A film with its surfaces parallel to the (001) planes of AuBi (approximately 12 Å thick, with Pd on the outermost Au sites) was studied in PBEsol, where its workfunction equals 4.39 eV.

Within SG4, the (001) TaNb2O6 surface (P42/mnm) (t_film = 17.5 Å) is found to have a workfunction of 3.16 eV.

A sheet of Hf2Zr2S5Te3 (Pm) (3 layers) was studied in rVV10 (remark: doubtful), where its workfunction equals 5.17 eV.

Within OFR2, the (11-20) Co2NiSi3 surface (P-3m1) (t_film = 7.8 Å) is found to have a workfunction of 4.80 eV.

A film with its surfaces parallel to the (101) planes of LaSc5Zn4 (slab thickness of about 10 Å, indexed in the ordered cell, Sc atoms nearest the surface replaced with Hf) was studied in r2SCAN, where its workfunction equals 3.70 eV.

the (101) HfTi2Al4 surface (I4/mmm) (t_film = 8.3 Å) was studied in HSE06, where its workfunction equals 4.45 eV.

the (001) BaSrGe3 surface (Cmcm) (t_film = 10.5 Å) was studied in PBEsol, where its workfunction equals 3.04 eV.

Within HSE06, the (001) surface of CeAgSi2 (Cmcm) (8.3 Å film) (remark: doubtful) is found to have a workfunction of 3.84 eV.

Within HISS, the (100) LaRh2P2 surface (I4/mmm) (t_film = 8.3 Å) is found to have a workfunction of 4.10 eV.

Within vdW-DF3-opt1, the (001) TiTa surface (P4/nmm) (t_film = 6.4 Å) is found to have a workfunction of 3.49 eV.

the (010) Sc3SbSe2 surface (C2/c) (t_film = 17.6 Å) was studied in r2SCAN, where its workfunction equals 3.70 eV.

Within WC, the (001) InSn2 surface (I4/mmm) (t_film = 7.4 Å) is found to have a workfunction of 3.88 eV.